diamond cubic Si (Fd-3m), interstitial C next to interstitial N, charge 0, Cs symmetry, local vibrational mode: the 5th highest of 6, mostly of atoms other than the defect's N and C
functional: r2SCAN
mode frequency (harmonic): 580 cm-1

α-quartz SiO2, Li at an interstitial site next to Si-site C, charge -1, C1 symmetry, local vibrational mode: the 3rd highest of 3, in a phonon gap
functional: r2SCAN
remark: its lab check passed, but had no case like this
mode frequency (harmonic): 982 cm-1
harmonic vibrational wavenumber after ¹²C → ¹³C isotopic substitution of the defect's C: 972 cm-1
harmonic LVM frequency with one ¹⁶O located 1.35 Å from the defect C replaced by ¹⁸O: 962 cm-1

β-Si3N4(0001) with 6.0 NH2 and 6.0 NH per nm², band of the skeletal bend at CH bonded to two C and Hf (mixed with the bend of CH bonded to two C and Hf; 2 modes per cell) at the reacting site after the step N-H* + Hf(MeCp)2Me(OMe) → N-Hf(MeCp)2(OMe)* + CH4, 1.5 nm² cell
functional: rev-vdW-DF2
remark: such values missed their lab check in r2SCAN+rVV10; the product may have lower forms
intensity-weighted average harmonic wavenumber: 842 cm-1